Simulation summary

Q: What does HSE06 give for TlSe-type GaInTe2?
A: The calculated band gap is 0.22 eV.

Task: estimate the r²SCANh result for tetragonal CdMgTe2 in P-4m2.
Answer: calculated band gap 2.50 eV

Task: estimate the r²SCANh result for triclinic Cd4PbAg7Ge4S16 in P1.
Answer: calculated band gap 0.55 eV

Q: What does DD-r²SCANH with spin-orbit coupling give for orthorhombic Zr2SrO5 in Pnma?
A: The calculated band gap is 6.84 eV.

Q: What does HSE06 give for Bi2GeTe4 in R-3m?
A: The calculated band gap is 1.01 eV.
As measured, it has a band gap of 0.18 eV.

Task: estimate the HSE06 result for Bi31MnO32Se16 in P4mm.
Answer: calculated band gap 1.16 eV

Task: estimate the HSE06 result for tetragonal GaCd2CuSe4 in I-42m.
Answer: calculated band gap 1.32 eV

Q: What does HSE06 give for monoclinic RbC3O3 in C2/m?
A: The calculated band gap is 1.56 eV.